{"compound": "amorphous oxide with a metal composition of In:Ga:Zn = 2:3:1", "system": "Zn atom (bonded to 4 O; 3.66 Å from the defect) at interstitial H (charge +1; as a hydroxyl; nearest metals Ga at 2.4 Å, Ga at 2.7 Å, In at 2.7 Å, Zn at 2.8 Å and Ga at 2.9 Å)", "method": "LAK on r²SCAN geometries", "remark": "such values missed their lab check; a learned potential made the glass", "⁶⁷Zn NQCC (C_Q) [MHz]": 15.6}
{"compound": "gaseous Au(N2)", "system": "name: (dinitrogen)gold", "method": "r²SCAN-D4//ωB97X-D3(BJ)", "remark": "not checked against measurements", "ionization energy without geometry relaxation [eV]": 9.43, "AIE (cation rearranges) [eV]": 8.22, "vertical first electron affinity [eV]": 2.30, "EA (adiabatic) [eV]": 2.28, "anion VDE [eV]": 2.31}
{"compound": "a shorted capacitor of polar (Pca21) Hf0.5Zr0.5O2 (001) between Pt(111) electrodes", "system": "8 cation planes thick, ordered alloy, fcc Pt strained to fit the film, abrupt single-domain model, polarization counted from cubic fluorite", "method": "r²SCAN+rVV10", "remark": "not checked against measurements", "second in-plane principal strain ε_2 of the electrode lattice-matched to the film (tension positive) [%]": -5.7, "electrode ε_1 (higher principal value, matched to film, tensile +) [%]": 4.5}
{"compound": "process MoH(g) + e⁻ → Mo(g) + H⁺(g) + 2e⁻", "method": "r²SCAN-D4//ωB97X-D3(BJ)", "remark": "not checked against measurements", "thermochemical threshold E_th(0 K) [eV]": 15.91}
{"compound": "the gas-phase dissociation CFI3 → CI3 + F", "method": "ωB97M-V//ωB97X-D3(BJ)", "remark": "not checked against measurements", "dissociation energy at 0 K [eV]": 4.28}
{"compound": "gas-phase negative ion formation via e⁻ + AlCl2(NH3) → AlCl(NH3) + Cl⁻", "method": "CCSD(T)//ωB97X-D3(BJ)", "remark": "not checked against measurements", "thermochemical threshold E_th(0 K) [eV]": 0.18}
{"compound": "a shorted capacitor of polar (Pca21) Hf0.5Zr0.5O2 (001) between Mo(110) electrodes", "system": "8 cation planes thick, ordered alloy, bcc Mo strained to fit the film, abrupt single-domain model, polarization counted from cubic fluorite, with Ta in place of all the outermost cations and 1/2 O added for each outermost cation at its top interface, polarized toward the top interface, at the interface that the polarization points toward", "method": "r²SCAN+rVV10", "remark": "not checked against measurements", "areal number density of film O to electrode Mo contacts [per nm²]": 17.7, "d_min(O_film–Mo_electrode) [Å]": 2.10, "average O(film)–Mo(electrode) contact distance [Å]": 2.24, "areal number density of film Ta to electrode Mo contacts [per nm²]": 27.8, "d_min(Ta_film–Mo_electrode) [Å]": 2.70, "average Ta(film)–Mo(electrode) contact distance [Å]": 3.20}
{"compound": "amorphous SiO2 with 4.1 OH per nm²", "system": "reaction [C2H3O2]* + MoOF4 → F* + [C2H3O2]MoOF3 at a full inhibitor layer of acetic acid (bound by AcOH + OH* → C2H3O2* + H2O; 3.4 per nm²), less one molecule per cell,, 1.45 nm² cell, gas at 10 Pa", "method": "transition-state theory on r²SCAN+rVV10", "remark": "not checked against measurements; from a constrained structure, not a true saddle; one patch of a glass that a learned potential made; the slab has a lower form; with estimated vibrations", "log10(net TOF / s⁻¹) at 250 °C, without competing reactions": 3.9, "log10(net TOF / s⁻¹) at 400 °C, without competing reactions": 3.0, "log10(net TOF / s⁻¹) at 550 °C, without competing reactions": 2.4}